DFT results

Task: estimate the r²SCAN result for rubidium palladium selenide (RbPd2Se3) (P-3m1).
Answer: net spin moment 0.00 μB/atom

Task: estimate the r²SCAN result for BaCaPd intermetallic (P2_1/c).
Answer: net spin moment 0.00 μB/atom

Q: What does r²SCAN give for Ge1 Hg1 Na2 Te4 (I-42m)?
A: The net spin moment is 0.00 μB/atom.

Q: What does r²SCAN+rVV10 give for antiperovskite Mg3AsN (Pm-3m)?
A: The net spin moment is 0.00 μB/atom.

Q: What does r²SCAN give for Sm2Rh3Ge (R-3m) (remark: 4f moments left out)?
A: The net spin moment is 0.00 μB/atom.

Q: What does r²SCAN give for LiSnP (P63mc)?
A: The net spin moment is 0.00 μB/atom.

Q: What does r²SCAN give for manganese palladium chromium sulfide (MnPdCr4S8) (F-43m)?
A: The net spin moment is 1.07 μB/atom.

Q: What does r²SCAN+rVV10 give for Bi1 S1 Sb1 Te2 (R3m)?
A: The net spin moment is 0.00 μB/atom.

Task: estimate the r²SCAN+rVV10 result for NdNiBr (P-3m1) (remark: 4f moments left out).
Answer: net spin moment 0.00 μB/atom

Q: What does r²SCAN give for Nb3As (P42/n)?
A: The net spin moment is 0.00 μB/atom.

Q: What does r²SCAN+rVV10 give for Al2 Si1 Te1 (Pna2_1)?
A: The net spin moment is 0.00 μB/atom.

Task: estimate the r²SCAN result for yttrium mercury selenide (Y3HgSe2) (Immm).
Answer: net spin moment 0.00 μB/atom